## CaHfO3 (calcium hafnate) in P4/mbm, no. 127
DFT-r2SCAN results
Hf–O nearest-neighbor distance: 2.05 Å
Ca–O nearest-neighbor distance: 2.48 Å

## strontium gold tin selenide SrAu2SnSe4 in I222, no. 23
DFT-HSE06 results
calculated band-gap energy: 1.31 eV

## eldfellite-type NaV(SO4)2
r2SCAN+U results
electron band mass: 16.00 m_e

## calcium hafnium tantalum nitride Ca3Hf3TaN8 in R-3m, no. 166
DFT-r2SCAN results
total spin magnetization with SOC: 0.69 μB per formula unit

## intermetallic CrPd6Bi in P4/mmm, no. 123
DFT-r2SCAN results
Cr–Pd nearest-neighbor distance: 2.75 Å
Pd–Pd nearest-neighbor distance: 2.75 Å
Pd–Bi nearest-neighbor distance: 2.84 Å

## bismuth zinc sulfide Bi2ZnS4 in C2/m, no. 12
DFT-r2SCAN results
C44: 2.6 GPa
C55: 19.2 GPa
C66: 27.4 GPa
C15: -3.2 GPa
C25: 0.4 GPa
C35: -0.3 GPa

## yttrium manganese indium germanide Y3MnIn3Ge2 in P-62m, no. 189
DFT-r2SCAN results
compression modulus: 76 GPa

## titanium gold silicide Ti4AuSi4 in C2/m, no. 12
DFT-r2SCAN results
Si–Si nearest-neighbor distance: 2.33 Å
Au–Si nearest-neighbor distance: 2.44 Å
Ti–Si nearest-neighbor distance: 2.54 Å

## Ru3Ir in P63/mmc
DFT-r2SCAN results
R at λ = 450 nm: 73 %
R at λ = 550 nm: 70 %
R at λ = 633 nm: 65 %
R at λ = 650 nm: 65 %

## intermetallic CaLaPtCu in Amm2, no. 38
DFT-r2SCAN results
worst-axis ρ0λ: 29.9 ×10⁻¹⁶ Ω m²

## CrFe3 in Fm-3m
DFT-r2SCAN results
imaginary part of the interband dielectric function at 3 eV: 30
imaginary part of the interband dielectric function at 5 eV: 7.9

## intermetallic Mg2In2Bi3 in P-1, no. 2
r2SCAN+rVV10 results
400–700 nm absorption cross section per volume of a sphere in water in the small-particle limit: 12 μm²/μm³
700–1350 nm absorption cross section per volume of a sphere in water in the small-particle limit: 3.1 μm²/μm³

## garnet-type Ca3Fe2Ge3O12
r2SCAN+U results
average net Bader charge per Ca atom: 1.62 e
average net Bader charge per Fe atom: 1.99 e
average net Bader charge per Ge atom: 2.43 e
average net Bader charge per O atom: -1.34 e

## intermetallic CaLa5Mg4 in P4/mmm, no. 123
DFT-r2SCAN results
remark: metallic, and in good metals electrons carry most of the heat
ratio of bulk modulus to shear modulus: 1.59
longitudinal sound velocity: 3.65 km s⁻¹
S-wave velocity VS: 2.14 km s⁻¹
average sound speed v_avg: 2.37 km s⁻¹
θ_Debye: 219 K
κL,min: 0.42 W/m-K

## intermetallic Pd3Au12Zn in P4/mmm, no. 123
DFT-r2SCAN results
bare conduction-electron plasma energy Ep: 6.85 eV
minimum unscreened plasma energy over polarizations: 6.73 eV
−ε′/ε″ (633 nm): 0.77
solar absorptance of an opaque sample: 29 %
T_vis of a 10 nm film: 35 %
spectral width of the hyperbolic regime: 0.00 eV

## TlNiTeO6 in P42nm, no. 102
r2SCAN+U results
number of electrons in occupied 6s states per Tl atom: 0.7
DOS-weighted average of E − E_VBM over occupied Tl 6s states: -5.82 eV
number of electrons in occupied 6p states per Tl atom: 0.7
DOS-weighted average of E − E_VBM over occupied Tl 6p states: -3.71 eV
number of electrons in occupied 3d states per Ni atom: 8.1
DOS-weighted average of E − E_VBM over occupied Ni 3d states: -3.04 eV